DFT results

Compound & Space group & Case & Functional & Result \\
\hline
tetragonal Sr₃Ru₂O₇ (bilayer strontium ruthenate) & I4/mmm & ε_biax = +1% in the (110) plane & PBEsol+DMFT & largest long-lived d-shell local moment in the paramagnetic state 1.195 Bohr magnetons; largest instantaneous d-shell magnetic moment 1.838 Bohr magnetons; m*/m_band 2.585 \\
trigonal Fe₄MoTa & P3̄m1 & - & PBEsol+DMFT & largest long-lived d-shell local moment in the paramagnetic state 0.512 Bohr magnetons; largest instantaneous d-shell magnetic moment 1.866 Bohr magnetons; m*/m_band 1.562 \\
Al3NbMo4 & P4/mmm & - & PBEsol+DMFT & largest long-lived d-shell local moment in the paramagnetic state 0.108 Bohr magnetons; largest instantaneous d-shell magnetic moment 1.765 Bohr magnetons; m*/m_band 1.128 \\
ZrMo2Se8 & P-3m1 & - & PBEsol+DMFT & largest long-lived d-shell local moment in the paramagnetic state 0.000 Bohr magnetons; largest instantaneous d-shell magnetic moment 1.756 Bohr magnetons \\
D1a Ni₄W & - & - & PBEsol+DMFT & largest long-lived d-shell local moment in the paramagnetic state 0.094 Bohr magnetons; largest instantaneous d-shell magnetic moment 1.042 Bohr magnetons; m*/m_band 1.369 \\
triclinic Rh₂FeS₄ & P1̄ & uniaxial [001] strain of +2%, laterally clamped & PBEsol+DMFT & largest long-lived d-shell local moment in the paramagnetic state 0.962 Bohr magnetons; largest instantaneous d-shell magnetic moment 1.813 Bohr magnetons; m*/m_band 2.208 \\
orthorhombic FeMoHf & Imma & - & PBEsol+DMFT & largest long-lived d-shell local moment in the paramagnetic state 0.402 Bohr magnetons; largest instantaneous d-shell magnetic moment 1.857 Bohr magnetons; m*/m_band 1.351 \\
hexagonal TiGdO₃ & P6₃/mmc & - & PBEsol+DMFT & largest long-lived d-shell local moment in the paramagnetic state 0.557 Bohr magnetons; largest instantaneous d-shell magnetic moment 1.354 Bohr magnetons; m*/m_band 1.990 \\
TaTiW4 & C2/m & -0.8% uniaxial strain along [010] & PBEsol+DMFT & largest long-lived d-shell local moment in the paramagnetic state 0.098 Bohr magnetons; largest instantaneous d-shell magnetic moment 1.586 Bohr magnetons; m*/m_band 1.029 \\
cubic ordered Zr₀.₇₅Ti₀.₂₅O₂ & P4̄3m & - & PBEsol+DMFT & largest long-lived d-shell local moment in the paramagnetic state 0.000 Bohr magnetons; largest instantaneous d-shell magnetic moment 1.181 Bohr magnetons \\
NbS2 & P63/mmc & - & PBEsol+DMFT & largest long-lived d-shell local moment in the paramagnetic state 0.255 Bohr magnetons; largest instantaneous d-shell magnetic moment 1.694 Bohr magnetons; m*/m_band 1.142 \\
cubic NiCoRu₆ & Pm3̄ & - & PBEsol+DMFT & largest long-lived d-shell local moment in the paramagnetic state 0.568 Bohr magnetons; largest instantaneous d-shell magnetic moment 1.619 Bohr magnetons; m*/m_band 1.466 \\